formula  space group  theory  result
SrBi2Ta2O9  Aea2  r2SCAN shifted to the HSE06 gap  onset of direct absorption at 1 per μm 4.74 eV; calculated onset above band gap 1.01 eV; onset of direct absorption at 10 per μm 5.16 eV; direct absorption at 589 nm 0.00 per μm; efficiency of an ideal solar cell 0.5 μm thick by direct absorption 0.0 %
Ta3Nb4In  P4/mmm  DFT-r2SCAN  width of hyperbolic range 0.00 eV; mean interband ε2 from 800 to 2500 nm 49
CeRu2P2  I4/mmm  DFT-r2SCAN  elastic constant (C11) 328 GPa; elastic constant (C12) 130 GPa; elastic constant (C13) 78.3 GPa; elastic constant (C33) 152 GPa; elastic constant (C44) 104 GPa; elastic constant (C66) 156 GPa
KHBr  C2/m  r2SCAN+rVV10  calculated least direct gap 5.52 eV